First-principles data

DFT-HSE06 run on RbBa2HfO4F (space group I4/mcm) finished: computed smallest direct band-gap energy E_g,dir = 5.68 eV
DFT-r2SCAN run on CsBe2I5 (space group P31m) finished: computed smallest direct band-gap energy E_g,dir = 4.32 eV